Task: estimate the DFT-r2SCAN result for an O atom (bonded to 2 Ga and 1 Zn; 2.75 Å from the defect) at an O vacancy holding one H (charge -1; as H on metal; the missing O was bonded to 1 Ga and 3 Zn; nearest metals Zn at 1.5 Å, Ga at 1.7 Å, Zn at 2.0 Å, Zn at 2.3 Å and Ga at 3.4 Å) in non-crystalline In–Ga–Zn oxide with [In]:[Ga]:[Zn] = 1:3:6 (remark: such values missed their lab check; a learned potential made the glass; metals trap two of the electrons, and in HSE06 such forms are almost never as stable as charge +1).
Answer: ¹⁷O QCC (C_Q) 5.78 MHz and electric-field-gradient (EFG) asymmetry η 0.29

Q: What does DFT-HSE06 give for the point defect Sr_Ge in argutite (germanium dioxide)?
A: The shortest Sr–O bond length, q = 0 is 2.17 Å, the strontium displacement from the lattice site in the 0 charge state is 0.44 Å, the shortest Sr–O bond length, q = -1 is 2.16 Å, the strontium displacement from the lattice site in the -1 charge state is 0.41 Å, the shortest Sr–O bond length, q = -2 is 2.17 Å and the strontium displacement from the lattice site in the -2 charge state is 0.27 Å.

Task: estimate the DFT-HSE06 result for the point defect F_i in bixbyite indium oxide [Ia-3] (μ_tot(q = +1) = 2 μB, μ_tot(q = 0) = 1 μB) (remark: the same atoms are lower as another defect; the host itself traps this carrier about as well).
Answer: E(+1/0) - E_VBM 0.25 eV and E_CBM - E(+1/0) 2.36 eV

Q: What does r2SCAN-D4/SMD//B3LYP-D4 with no outer waters give for the aqueous complexation reaction [Ge(OH)6]²⁻ + C7H6O3 = [Ge(C7H4O3)(OH)4]²⁻ + 2 H2O (ligand, in any protonation state: salicylate) (remark: not checked against measurements, and ωB97M-V/SMD's mean absolute error on binding constants is 9.3 log units)?
A: The log K at 25 °C is 13.0.

Task: estimate the LAK on r2SCAN geometries result for a Zn atom (bonded to 4 O; 3.41 Å from the defect) at an O vacancy (charge 0; the missing O was bonded to 1 In and 2 Zn; nearest metals Zn at 1.4 Å, Zn at 1.7 Å, In at 1.9 Å, Zn at 3.4 Å and Zn at 3.5 Å) in amorphous In-Zn oxide (In:Zn = 1:1) (remark: such values missed their lab check; a learned potential made the glass).
Answer: nuclear quadrupole coupling constant C_Q of ⁶⁷Zn 25.1 MHz

Task: estimate the DFT-r2SCAN result for monoclinic (P21/c) HfO2 with Al on 12.5% of the cation sites and compensating vacancies on 3.12% of the O sites (clamped to the polar phase's (001) plane at 0% biaxial strain, in its own lowest orientation, one quasi-random Hf28Al4O62 cell) (remark: not checked against measurements; a more distorted form of the stress-free polar phase is lower).
Answer: ΔE relative to the polar Pca2_1 film -50.4 meV per formula unit

Q: What does rev-vdW-DF2 give for the band of the symmetric N-H stretch of weakly hydrogen-bonded NH2 bonded to Si (4 modes per cell) at the reacting site before the step Ru(chd)(CO)3 → Ru(chd)(CO)2* + CO (chd = 1,3-cyclohexadiene) on β-Si3N4(0001) with 6.0 NH2 and 6.0 NH per nm² (1.5 nm² cell) (remark: such values missed their lab check in r2SCAN+rVV10)?
A: The intensity-weighted band centre (harmonic) is 3391 cm^-1.

Task: estimate the DFT-HSE06 result for B_Al-B_Al in AlN (aluminum nitride) (charge -1, spin 1/2, about C1 symmetry, nucleus: Al with 4 N at 1.88 to 2.01 Å, 3.18 Å from the atom with the most spin) (remark: this charge is never the stable one; the isotropic part lacks core polarization).
Answer: ²⁷Al Fermi contact coupling A_iso 82.7 MHz and ²⁷Al anisotropic hyperfine constant b (A∥ = a + 2b) 3.10 MHz

Q: What does harmonic transition-state theory on optB88-vdW//rev-vdW-DF2 give for *CH3C(CH3)NCH → *CH3C(CH3)N + *CH on the Al-terminated (100) facet of NiAl (remark: the same calculation in rev-vdW-DF2 missed its lab check on barriers; a structure isn't fully relaxed)?
A: The log₁₀ of the forward rate constant kf (s⁻¹) at 200 °C is 5.8, the log₁₀ of the forward rate constant kf (s⁻¹) at 300 °C is 7.2, the log₁₀ of the forward rate constant kf (s⁻¹) at 400 °C is 8.2 and the log10 of the reverse rate constant in s⁻¹ at 300 °C, per site at unit coverages is -4.0.

Q: What does DD-RSH-CAM give for the point defect Al_Cd in Mg3CdTe4 [P-43m] (atomically ordered alloy)?
A: The shortest Al–Te bond length, q = +1 is 2.63 Å and the aluminum displacement from the lattice site in the +1 charge state is 0.01 Å.

Task: estimate the DFT-r2SCAN result for an excess nitrogen atom in a-Ta4N (one cell, most favorable site, Ta–2.08/2.10/2.22/2.31/2.39/2.39 Å, ZPE neglected) (remark: not checked against measurements; a learned potential made the glass).
Answer: solution energy E_sol at the lowest-energy site (per atom, referenced to N2 gas) -2.78 eV

Q: What does DFT-r2SCAN give for Ru (ruthenium) [Fm-3m] ((111)[11-2] shear at a constant hydrostatic pressure of 8 GPa, other stress components relaxed, stress and strain relative to the hydrostatic state)?
A: The strain along the plane normal under 1.4% shear is 0.0 %, the strain along the plane normal under 3.5% shear is 0.1 % and the strain along the plane normal under 7% shear is 0.2 %.